Computed values

ThSe (thorium monoselenide) (Pm-3m), (110) slab, 20.4 Å thick layer / PBEsol / surface energy: 1.18 J/m²
Ta5Ni4P4 (P-1), neutral vacant Ni site, 26-atom simulation cell, with respect to the elemental phases / SevenNet-0 (machine-learned potential) / formation energy: 0.60 eV
CsNaPb2Br6 (R3), neutral Na interstitial, 30-atom simulation cell, with respect to the elemental phases / mBEEF (remark: doubtful: it includes the strain energy of another functional's geometry) / formation energy: -0.37 eV
FeSi-type ruthenium monosilicide (P213), F replacing Si, substituted fraction x = 1/16 / r2SCAN / computed gap between filled and empty levels: 0.000 eV
MnAl4 (I4/m) / PBEsol / density of states within about 0.2 eV of the Fermi level: 0.516 states/eV per atom / spin polarisation near the Fermi level: -28.36 % / largest spin moment on one atom: 1.439 μB
RbAgI2(100) surface (I-4m2), 4.5 Å thick layer / r2SCAN / electron affinity: 2.57 eV
TiPdSi(10-10) surface (P-62m), 14.7 Å thick layer / r²SCAN+SOC / computed band gap: 0.00 eV
Ti2TaAlC2 (P-3m1), P replacing C (next to 3 Ta and 3 Ti), substituted fraction x = 1/16 / r2SCAN / density of states within about 0.4 eV of the Fermi level: 0.329 states/eV per atom
RaO (radium oxide), (11-20)-cut slab, thickness ≈ 12 Å, Sr substituted for the outermost Ra / HSEsol+SOC / computed band gap: 2.43 eV
CoFe (R-3m) / rSCAN / density of states within about 0.4 eV of the Fermi level: 0.347 states/eV per atom / spin polarisation near the Fermi level: -27.25 % / largest spin moment on one atom: 3.161 μB [measured: CoFe (CuZn type, Pm-3m): ordered moment 3 μB (for Fe, ordered state)]
Sn3Ge8Si3 (P1), Pb replacing Si (next to 4 Ge), substituted fraction x = 1/6 / HSE06 / density of states within about 0.4 eV of the Fermi level: 0.030 states/eV per atom
Sc3BC3(110) surface (P4/mmm), 11.7 Å thick layer / LDA / work function: 4.06 eV
B-niobium pentoxide, Zr replacing Nb, substituted fraction x = 1/8 / PBEsol (remark: doubtful: the moment doesn't fit the electron count, so bands are partly filled on this k-mesh) / net spin moment of the cell: 0.565 μB / largest spin moment on one atom: 0.061 μB
Hf2Pt3S7Se3 (Cm), ultrathin sheet, 2 monolayers / optB88-vdW (remark: doubtful) / electron affinity: 4.82 eV
In2AsSb (Pmc21), (110) surface, 7.7 Å film / r2SCAN / electron affinity: 3.87 eV
Ba2Zn2GeSn (P-6m2), Bi replacing Sn, substituted fraction x = 1/4 / r²SCAN+SOC / density of states within about 0.4 eV of the Fermi level: 0.367 states/eV per atom